Within TASK, Hg substituting for Zn in Y2ZnO4 (C2/m) (1 in 4) is found to have a calculated widest gap near the Fermi level of 4.047 eV and a calculated gap between filled and empty levels of 4.047 eV.